First-principles data

| Crystal | Case | Theory | Remark | Result |
|---|---|---|---|---|
| amorphous In-Ga oxide (In:Ga = 2:1) | O atom (bonded to 4 In; 2.94 Å from the defect) at an O vacancy holding two H (charge 0; as two H on metals; the missing O was bonded to 4 In; nearest metals In at 2.1 Å, In at 2.2 Å, In at 2.6 Å, In at 2.6 Å and In at 3.5 Å) | r²SCAN | not checked against measurements; a learned potential made the glass; with the core hole its sign may differ | initial-state O 1s core-level shift (CLS) from the mean O binding energy in the defect-free film 0.01 eV; initial-state chemical shift of the O 1s XPS binding energy from the same atom's defect-free value 0.22 eV |
| amorphous In-Ga-Zn oxide (In:Ga:Zn = 3:2:1) | O atom (bonded to 3 Ga; 3.87 Å from the defect) at interstitial H (charge -1; as a hydroxyl; nearest metals Ga at 2.3 Å, Zn at 2.5 Å, Ga at 2.6 Å, In at 2.8 Å and In at 2.8 Å) | r²SCAN | not checked against measurements; a learned potential made the glass; metals trap two of the electrons, and in HSE06 such forms are almost never as stable as charge +1; includes a lasting rearrangement of the glass; without the cell's charged background, about 0.2 eV higher per unit of positive charge; with the core hole its sign may differ | initial-state O 1s core-level shift (CLS) from the mean O binding energy in the defect-free film 0.04 eV; initial-state chemical shift of the O 1s XPS binding energy from the same atom's defect-free value -0.17 eV |
| amorphous InGaZnO4 quenched at 270 K/ps | O atom (neighbours Ga at 1.88 Å (which has 4 O), Ga at 1.89 Å (4 O), Ga at 2.01 Å (4 O); 2.16 Å from the defect) at an O vacancy holding one H (charge +1; as H on metal; the missing O was bonded to 2 In and 2 Ga; nearest metals Ga at 1.8 Å, In at 2.1 Å, Ga at 2.3 Å, In at 2.5 Å and In at 3.6 Å) | r²SCAN | not checked against measurements; a learned potential made the glass; without the cell's charged background, about 0.2 eV higher per unit of positive charge; with the core hole its sign may differ | initial-state O 1s core-level shift (CLS) from the mean O binding energy in the defect-free film 0.62 eV; initial-state chemical shift of the O 1s XPS binding energy from the same atom's defect-free value 0.82 eV |
| a-InGaZnO (In:Ga:Zn = 1:1:4) | O atom (bonded to 3 Zn; 3.75 Å from the defect) at an O vacancy holding one H (charge +1; as H on metal; the missing O was bonded to 1 In, 1 Ga and 2 Zn; nearest metals Ga at 1.9 Å, Zn at 2.0 Å, In at 2.5 Å, Zn at 2.6 Å and Zn at 3.3 Å) | r²SCAN | not checked against measurements; a learned potential made the glass; without the cell's charged background, about 0.2 eV higher per unit of positive charge; with the core hole its sign may differ | initial-state O 1s core-level shift (CLS) from the mean O binding energy in the defect-free film -0.07 eV; initial-state chemical shift of the O 1s XPS binding energy from the same atom's defect-free value -0.01 eV |
| amorphous In-Ga oxide (In:Ga = 3:1) | O atom (neighbours Ga at 1.86 Å (which has 4 O), In at 2.11 Å (5 O), In at 2.12 Å (6 O); 3.4 Å from the defect) at an O vacancy holding one H (charge -1; as H on metal; the missing O was bonded to 3 In and 1 Ga; nearest metals Ga at 1.6 Å, In at 2.3 Å, In at 2.6 Å, In at 3.0 Å and In at 3.6 Å) | r²SCAN | not checked against measurements; a learned potential made the glass; it may ionize in a larger cell; metals trap two of the electrons, and in HSE06 such forms are almost never as stable as charge +1; without the cell's charged background, about 0.2 eV higher per unit of positive charge; with the core hole its sign may differ | initial-state O 1s core-level shift (CLS) from the mean O binding energy in the defect-free film 0.07 eV; initial-state chemical shift of the O 1s XPS binding energy from the same atom's defect-free value -0.56 eV |
| non-crystalline HfO2 on top of a single MoS2 monolayer | model's only O atom bonded to one H and one Hf in the amorphous HfO2 in a stack | PBEsol on HSE06+D3(BJ) geometries | atoms' shifts narrowly missed their lab check; one small model of the interface | initial-state XPS shift of the O 1s line relative to its mean position within the amorphous HfO2 -0.53 eV |
| a-InGaZnO (In:Ga:Zn = 4:1:1) | O atom (bonded to 3 In and 1 Ga; to 3 In without the defect; 2.66 Å from the defect) at interstitial H (charge -1; as H on metal; nearest metals In at 1.8 Å, Zn at 2.1 Å, In at 2.6 Å, Zn at 2.8 Å and In at 3.0 Å) | r²SCAN | not checked against measurements; a learned potential made the glass; usually not the lowest form at this charge; without the cell's charged background, about 0.2 eV higher per unit of positive charge; with the core hole its sign may differ | initial-state O 1s core-level shift (CLS) from the mean O binding energy in the defect-free film 0.17 eV; initial-state chemical shift of the O 1s XPS binding energy from the same atom's defect-free value 0.02 eV |
| amorphous In-Ga-Zn oxide (In:Ga:Zn = 4:2:3) | O atom (bonded to 1 In and 2 Zn; 2.88 Å from the defect) at an O vacancy holding one H (charge -1; as H on metal; the missing O was bonded to 1 In, 1 Ga and 2 Zn; nearest metals In at 1.4 Å, In at 2.1 Å, In at 2.1 Å, Zn at 3.0 Å and Ga at 3.4 Å) | r²SCAN | not checked against measurements; a learned potential made the glass; metals trap two of the electrons, and in HSE06 such forms are almost never as stable as charge +1; without the cell's charged background, about 0.2 eV higher per unit of positive charge; with the core hole its sign may differ | initial-state O 1s core-level shift (CLS) from the mean O binding energy in the defect-free film 0.06 eV; initial-state chemical shift of the O 1s XPS binding energy from the same atom's defect-free value -0.02 eV |
| In2O3 with an amorphous structure | O atom (bonded to 3 In; 2.59 Å from the defect) at an O vacancy holding one H (charge +1; as H on metal; the missing O was bonded to 4 In; nearest metals In at 2.0 Å, In at 2.1 Å, In at 2.4 Å, In at 2.4 Å and In at 3.7 Å) | r²SCAN | not checked against measurements; a learned potential made the glass; without the cell's charged background, about 0.2 eV higher per unit of positive charge; with the core hole its sign may differ | initial-state O 1s core-level shift (CLS) from the mean O binding energy in the defect-free film 0.04 eV; initial-state chemical shift of the O 1s XPS binding energy from the same atom's defect-free value 0.15 eV |
| amorphous In-Ga oxide (In:Ga = 1:2) | O atom (bonded to 2 In and 1 Ga; 3.79 Å from the defect) at interstitial H (charge +1; as a hydroxyl; nearest metals Ga at 2.3 Å, In at 2.5 Å, In at 2.5 Å, Ga at 2.7 Å and Ga at 2.9 Å) | r²SCAN | not checked against measurements; a learned potential made the glass; without the cell's charged background, about 0.2 eV higher per unit of positive charge; with the core hole its sign may differ | initial-state O 1s core-level shift (CLS) from the mean O binding energy in the defect-free film 0.30 eV; initial-state chemical shift of the O 1s XPS binding energy from the same atom's defect-free value 0.14 eV |
| a-InGaZnO (In:Ga:Zn = 1:3:2) | O atom (bonded to 1 In and 2 Ga; 3.96 Å from the defect) at an O vacancy holding one H (charge +1; as H on metal; the missing O was bonded to 3 Ga; nearest metals Ga at 1.7 Å, Ga at 1.9 Å, Ga at 2.0 Å, Zn at 3.5 Å and Zn at 3.5 Å) | r²SCAN | not checked against measurements; a learned potential made the glass; without the cell's charged background, about 0.2 eV higher per unit of positive charge; with the core hole its sign may differ | initial-state O 1s core-level shift (CLS) from the mean O binding energy in the defect-free film 0.34 eV; initial-state chemical shift of the O 1s XPS binding energy from the same atom's defect-free value 0.06 eV |
| a-InGaZnO (In:Ga:Zn = 10:1:1) | O atom (bonded to 4 In; 3.51 Å from the defect) at interstitial H (charge -1; as H on metal; nearest metals In at 1.9 Å, In at 2.2 Å, In at 2.5 Å, In at 3.4 Å and In at 3.6 Å) | r²SCAN | not checked against measurements; a learned potential made the glass; usually not the lowest form at this charge; includes a lasting rearrangement of the glass; without the cell's charged background, about 0.2 eV higher per unit of positive charge; with the core hole its sign may differ | initial-state O 1s core-level shift (CLS) from the mean O binding energy in the defect-free film 0.27 eV; initial-state chemical shift of the O 1s XPS binding energy from the same atom's defect-free value 0.12 eV |